First-principles data

Within GGA-PBEsol, orthorhombic AuCuHgI₄ in #16 (remark: doubtful: the gap is so narrow that the bands may be inverted) is found to have a mean electron effective mass of 0.11 electron masses.

A neutral V_{Nb} center (site 1 of 2) in tetragonal HfTaNb₂C₄ in #99 (32-atom cell, from the pure elements) was studied in r2SCAN meta-GGA, where its formation energy equals 4.7 eV.

CuAu-ordered Ga2AsP in P-4m2 was studied in DFT-LDA, where its shear modulus (Hill average) equals 50.93 GPa, its Young's modulus (Hill average) equals 126.4 GPa, its energy of mixing from GaAs and GaP in the F-43m structure equals 8.666 meV/atom, its Poisson's ratio (Hill average) equals 0.241, its longitudinal speed of sound in a polycrystal equals 5.539 km/s and its transverse speed of sound in a polycrystal equals 3.234 km/s.

Within rev-vdW-DF2, a 2D sheet of rhombohedral MoSn₂S₆ in #148 (2 layers) (remark: doubtful: the cells may differ in a second way, such as a distortion that only some of them made, so their differences needn't come from the stated change) is found to have a work function of 6.0 eV.

A neutral Hᵢ center in rhombohedral SnSi₄C₅ in #160 (30-atom cell) was studied in HSEsol (remark: doubtful), where its net spin moment of the cell equals 0.500 μB and its largest spin moment on one atom equals 0.028 μB.

cubic antiperovskite Ni₃GaN was studied in GGA-PBE, where its volume equals 11 Å³ per atom.

Within r2SCAN meta-GGA, a Se_{S} center in pyrite-type copper disulfide (12.5% Se) is found to have a density of states within about 0.4 eV of the Fermi level of 0.509 states/eV per atom.

rhombohedral Au₃Y₃Se₄S₂ in #146 was studied in r2SCAN meta-GGA, where its formation energy equals -1.2 eV per atom.

Within GGA-PBEsol, a neutral V_{Cs} center in α-cesium chloride in #221 (32-atom cell, Cl-rich) is found to have a formation energy of 0.8 eV.

Within PBE0@PBE, the corundum-type gallium oxide(0001) surface (6.8 Å film) is found to have an ionization potential of 8.8 eV.

A Bi_{Te} center in a sheet of HfSTe (14.3% Bi) was studied in RPBE (remark: doubtful), where its work function equals 4.7 eV.

Within PW91, B2 AuZn in Pm-3m is found to have a density of states within about 0.4 eV of the Fermi level of 0.235 states/eV per atom.